DFT results

formula; space group; system; theory; remark; result
Ca1 Cu5; P6/mmm, #191; +1% biaxial strain in the (0001) plane; r2SCAN; doubtful; energy relative to the unstrained cell 0.672 meV/atom
Zr2CS MAX phase; -; -1.2% biaxial strain in the (11-20) plane; PET-OMAD-S (machine-learned potential); -; "energy relative to the unstrained cell 4.372 meV/atom; mean in-plane stress, positive in tension -3.921 GPa"